Simulation summary

an isolated pair of neutral Ni and Au atoms, lowest electronic state found, spin-unrestricted; scalar-relativistic r²SCAN; mean-square total spin ⟨S²⟩ at a distance of 1.4 Å: 0.76; mean-square total spin ⟨S²⟩ at a distance of 1.5 Å: 0.76; mean-square total spin ⟨S²⟩ at a distance of 1.6 Å: 0.79; mean-square total spin ⟨S²⟩ at a distance of 1.8 Å: 0.84; mean-square total spin ⟨S²⟩ at a distance of 2 Å: 0.88; mean-square total spin ⟨S²⟩ at a distance of 2.2 Å: 0.92
clean (0001) surface of ruthenium, reaction [C4H7O2]* + HfCl4 → Cl* + [C4H7O2]HfCl3* at a full inhibitor layer of butanoic acid (bound by nPrCOOH → C4H7O2* + ½ H2; 6.3 per nm²), less one molecule per cell,, surface cell area 1.57 nm², p = 10 Pa; transition-state theory on optB88-vdW//r²SCAN+rVV10 (remark: not checked against measurements; from a constrained structure, not a true saddle; the top may be a constrained point on the way into the layer; with estimated vibrations); log10 of the rate constant from the adsorbed state in s⁻¹ at 250 °C: -4.9
CH3C(C)CH* → CH3CC* + CH* on Ni(111); optB88-vdW//rev-vdW-DF2 (remark: the same calculation in rev-vdW-DF2 missed its lab check); intrinsic activation energy of the surface step, from the adsorbed reactant: 1.00 eV
Ge(111), with one H on each top Ge atom, etch step (*Ge)3GeH + H2O(g) → (*Ge)3Ge(OH) + H2(g) (H2O replacing H), 1.25 nm² cell; r²SCAN+rVV10; ΔE_ZPE, adsorbed reactant to TS: -0.10 eV; ZPE correction to E_TS (referenced to the separated reactants): -0.07 eV; ΔE_ZPE of adsorption into the pre-reaction state: 0.02 eV; vibrational zero-point energy of the separated products relative to that of the separated reactants: -0.15 eV
amorphous Ga-Zn oxide (Ga:Zn = 2:1), Ga atom (neighbours O at 1.78, 1.83, 1.88 and 1.90 Å; nearest metal Ga at 2.97 Å; 4.34 Å from the defect) at an O vacancy (charge +1; the missing O was bonded to 3 Ga; nearest metals Ga at 1.8 Å, Ga at 1.8 Å, Ga at 2.6 Å, Ga at 3.5 Å and Ga at 3.5 Å); HSE06 on r²SCAN geometries (remark: a learned potential made the glass; this form is never the stable one in HSE06); s-projected atomic spin population (PAW sphere): 0.003 electrons; p-projected spin density integrated over the atomic PAW sphere: 0.003 electrons; n_d↑ − n_d↓ in the atom's PAW sphere: 0.001 electrons
vanadium disilicide (No. 180), substitutional Ge impurity at the vanadium site; RPBE (remark: not checked against measurements); formation energy relative to the most stable Ge site in the extreme V-rich limit, where a native defect has zero formation energy: 5.10 eV; formation energy relative to the most stable Ge site in the extreme Si-rich limit, where a native defect has zero formation energy: 0.24 eV; formation energy above that of the most favorable Ge site, for chemical potentials at the middle of their allowed range: 2.67 eV
TiN/Al0.67Sc0.33N/TiN stack in short circuit ((0001)-oriented wurtzite film, Ti-terminated (111) electrodes), 8 cation planes thick, ordered alloy with zigzag chains of the rarer cation, rock-salt TiN strained to fit the film, single domain, with 1/3 N added for each outermost cation at its top interface, polarized away from the top interface; TASK on r²SCAN+rVV10 geometries (remark: not checked against measurements; the electrode is strained by up to 5.6%; an interface reacted; carriers spilled into the film in r2SCAN+rVV10, so barriers and fields reflect a pinned band edge, not the interface); n-type Schottky barrier shift at the top interface with respect to the stoichiometric case: -1.24 eV
the reactant complex of the gas-phase insertion CuCl + SiCl2 → Cu(SiCl3), singlet; PBE0-D3(BJ)//ωB97X-D3(BJ) (remark: not checked against measurements); ΔH_298 with respect to the isolated reactants: -158.2 kJ/mol
zinc telluride (No. 216), slip by 1/2[1-10] on (110); LDA on r²SCAN geometries (remark: not checked against measurements); unstable stacking fault energy γ_usf with in-plane relaxation also allowed: 780 mJ/m²
amorphous Si44N62H26 (a model of SiN:H at 20 at.% H concentration), reaction Si-H + HBr → Si-Br + H2 of one molecule with one Si-H bond, one representative scissile bond of 1.48 Å, first coordination shells: 1 H and 3 N around the attacked Si, 1 Si around the leaving H; PBE0-D3(BJ) on r²SCAN+rVV10 geometries (remark: not checked against measurements; the glass is a bond-switching model); insertion energy of the intact molecule from the gas phase to a site beside the bond in the empty glass: 0.21 eV
two H at a single O vacancy site in amorphous In Ga Zn oxide with In, Ga and Zn in the atomic ratio 4:2:3, averaged over sites; HSE06 (relaxed in HSE06) (remark: a learned potential made the glass; not checked against measurements; in r2SCAN it would probably ionise first at some sites; a larger cell would probably lower r2SCAN's barrier at most sites); lowest single-step barrier for H2 formation from two metal-bound H atoms in charge state 0: 1.47 eV
beta-silicon nitride, substitutional P impurity at the Si site neighboring a substitutional C impurity at the Si site, charge 0, C1 symmetry, local vibrational mode: the highest of 4, mainly a stretch of N-P; DFT (r2SCAN); harmonic ¹⁴N → ¹⁵N isotope shift for an N atom 1.54 Å from the defect P atom: -33.2 cm-1
single Ir adatom at an Ge-substituted B-type step of Ir(111), with every second edge atom replaced by Ge; transition-state theory on r²SCAN+rVV10 (remark: this method missed its lab check on barriers; the adatom is metastable, as it's lower once it enters or rearranges the surface; the program warned about an electronic state; the added element's arrangement is assumed); Γ_hop per path for step descent at 25 °C: 6.4 s⁻¹; Γ_hop per path for step descent at 100 °C: 1300 s⁻¹; Γ_hop per path for step descent at 250 °C: 580000 s⁻¹; Γ_hop per path for step descent at 400 °C: 1.7e+07 s⁻¹
hydrogen interstitial in a-InGaZnO4, averaged over sites; DFT (r2SCAN) (remark: a learned potential made the glass; not checked against measurements; leaves out levels buried in the valence band, so may be too shallow; some of its traps are shallow in r2SCAN, and may ionise in a larger cell); filled Kohn-Sham defect level relative to the conduction band minimum (charge -1, as a hydroxyl beside two trapped electrons): -0.32 eV
Co(0001) (clean) vs. a-SiO2 (4.1 OH nm⁻²), initial uptake of tricarbonyl(trimethylenemethane)ruthenium after the inhibitor ethanol (100 Pa; a layer with a one-molecule gap in each cell wherever it stays), P_prec = 10 Pa; transition-state theory on optB88-vdW//r²SCAN+rVV10 (no better than guessing on published processes) (remark: r2SCAN+rVV10 missed its lab check on sticking probabilities; first steps on ideal surfaces, not a film's selectivity; one patch of a glass that a learned potential made; the reference surface relaxed to a lower form; the slab has a lower form; this approach missed its lab check on selectivity; uptake on Co(0001) is rough); log10 of the ratio of the uptake rate on Co(0001) to that on SiO2 at 150 °C: -5.9
loss of one H atom from adsorbed CH2CHCCH to the Rh(211) surface, leaving CHCHCCH* and H*; RPBE//rev-vdW-DF2 (remark: not checked against measurements); reaction energy for separately adsorbed reactants and products: 0.07 eV
Zn_Mo at the (112)[1-10] STGB in C11b MoSi2, boundary loaded with 4.89 solute atoms per nm²; PBEsol + Landauer transport (remark: the same calculation in r2SCAN missed its lab check on pure metals' clean boundaries; the solute changed the boundary's structure; the functionals differ widely on the added resistance; may not be converged; sensitive to the cell, as the crystal has few channels); solute-induced increase in specific grain boundary resistance: -5.5 fΩ m²; RA: 8.19 fΩ m²; mean probability of electron backscattering at the interface: 54.2 %; G/A (Landauer): 0.06618 ×10¹⁵ S/m²
an N vacancy near the interface of Al2O3 on GaN(0001), 3.5 Å into the GaN from interface 2, the N face, (000-1), of GaN against Al2O3, at a site bonded to 4 Ga; hybrid DFT (HSE06) (remark: one site in one model; this method missed its lab check; includes rebonding); ΔQ (+1/-1): 6.6 amu^½ Å
amorphous In-Ga-Zn oxide (In:Ga:Zn = 1:3:2), Zn atom (bonded to 4 O; 2.91 Å from the defect) at interstitial H (charge -1; as H on metal; nearest metals In at 1.8 Å, Zn at 2.2 Å, Zn at 2.9 Å, Zn at 2.9 Å and Ga at 3.1 Å); HSE06 on r²SCAN geometries (remark: such values missed their lab check; a learned potential made the glass; usually not the lowest form at this charge; includes a lasting rearrangement of the glass); ⁶⁷Zn NQCC (C_Q): 22.3 MHz
gas-phase DEA pathway from Ir(SiH3)(CO)2 to the fragment anion SiH3⁻ and its neutral counterpart Ir(CO)2; PBE0-D3(BJ)//ωB97X-D3(BJ) (remark: not checked against measurements; includes a large, rough spin-orbit shift); thermodynamic threshold energy at 0 K: 1.49 eV
interstitial H in amorphous In-Ga-Zn oxide (In:Ga:Zn = 1:1:2), charge -1, with H bonded to Ga at 1.56 Å, In at 2.42 Å, and 2.43 Å from the nearest O; DFT (r2SCAN) (remark: a learned potential made the glass; this method's wavenumbers just missed their lab check); highest harmonic wavenumber of H: 1852 cm-1; net Bader charge of H: -0.43 e
aqueous cleavage of the Si-O bond of Si(CH3)3-OSi(OH)3 (a cluster model of a silylated oxide or low-k film) by HF with acetic acid, associative route in 1 M pre-associated etchant with 3 extra explicit solvent waters; r²SCAN-D4/SMD//B3LYP-D4 (remark: this method missed its lab check); Gibbs energy of activation at 25 °C taken as the largest increase from the reactants or any preceding minimum: 84.2 kJ/mol; log10 of the Eyring rate constant per bond (s⁻¹) at 25 °C and 1 M preassociated etchant: -2.0
gas-phase abstraction Ni(tmeda)Cl2 + SiH3 → Ni(tmeda)Cl + SiH3Cl, tmeda: tetramethylethylenediamine; ωB97M-V//ωB97X-D3(BJ) (remark: this method missed its lab check on transition metals' reaction enthalpies); ΔH_r(T = 298 K): -110.3 kJ/mol; Gibbs free energy of the products relative to the reactants at 100 °C and 1 bar: -114.5 kJ/mol; Gibbs free energy of the products relative to the reactants at 200 °C and 1 bar: -115.2 kJ/mol; Gibbs free energy of the products relative to the reactants at 300 °C and 1 bar: -115.7 kJ/mol; Gibbs free energy of the products relative to the reactants at 400 °C and 1 bar: -116.1 kJ/mol
Te + Tl system (two neutral atoms in free space), lowest-energy electronic solution found, vs. two non-interacting atoms; scalar-relativistic PBE0 (remark: not checked against measurements); interaction energy ΔE_int at 0.9 Å: 573.8 eV; interaction energy ΔE_int at 1 Å: 363.9 eV; interaction energy ΔE_int at 1.1 Å: 232.0 eV